Simulation summary

We ran r2SCAN+SOC on Pd₅Ag₂Cu (space group I4/mmm, no. 139) and found that its volume per atom is 15.1 A^3/atom.